First-principles data

single Pd adatom on bare C54-TiSi2(001), reacted surface configurations included / DFT (PBEsol) (remark: the same calculation in r2SCAN+rVV10 missed its lab check; may include a change of the surface itself; it reacts with the surface, and a lower structure may well be missing; the thin slab distorts; the surface is metastable, as it has a lower form) / binding energy against the free atom (positive if bound): 5.45 eV
single Co adatom on α-cristobalite SiO2(101) with 2.4 OSiMe3 and 2.4 OH per nm², before reaction with the surface / DFT (PBEsol) (remark: the same calculation in r2SCAN+rVV10 missed its lab check; may include a change of the surface itself; an atom lies within the surface) / binding energy against the free atom (positive if bound): 0.70 eV
Mg/H/Si(100)-(2×1) (single Mg adatom, one H per dimer atom), before reaction with the surface / r2SCAN+rVV10 (remark: this method missed its lab check; the intact adatom is only metastable) / binding energy against the free atom (positive if bound): 0.29 eV
single Ni atom adsorbed on 4H-SiC(0001) whose top-layer Si atoms each carry one H, reacted surface configurations included / r2SCAN+rVV10 (remark: this method missed its lab check; it reacts with the surface, and a lower structure may well be missing) / binding energy against the free atom (positive if bound): 2.87 eV
a single Mg adatom on bare MgO(100), unreacted with the surface / r2SCAN+rVV10 (remark: this method missed its lab check) / binding energy against the free atom (positive if bound): 0.55 eV
single bismuth adatom on a bare RuO2(110) surface, before reaction with the surface / DFT (PBEsol) (remark: the same calculation in r2SCAN+rVV10 missed its lab check; the slab's magnetism may be an artefact) / binding energy against the free atom (positive if bound): 2.73 eV
single indium adatom on the (111) surface of TiN with a full monolayer of fluorine where the next nitrogen layer would be, before reaction with the surface / r2SCAN+rVV10 (remark: this method missed its lab check; an idealized termination) / binding energy against the free atom (positive if bound): 0.91 eV
isolated Re adatom on Rh(111), before reaction with the surface / RPBE (remark: the same calculation in r2SCAN+rVV10 missed its lab check) / binding energy against the free atom (positive if bound): 4.60 eV
single Mn adatom on a bare wurtzite ZnO (10-10) slab, before reaction with the surface / rev-vdW-DF2 (remark: the same calculation in r2SCAN+rVV10 missed its lab check; the intact adatom is only metastable) / binding energy against the free atom (positive if bound): 2.40 eV
single Pt adatom on hydroxylated monoclinic HfO2(-111), with 2.3 terminal OH and 2.3 bridging OH per nm², before reaction with the surface / r2SCAN+rVV10 (remark: this method missed its lab check) / binding energy against the free atom (positive if bound): 3.88 eV
single Mn adatom supported on a MoTe2 monolayer sheet, before reaction with the surface / rev-vdW-DF2 (remark: the same calculation in r2SCAN+rVV10 missed its lab check; an atom lies within the surface) / binding energy against the free atom (positive if bound): 2.84 eV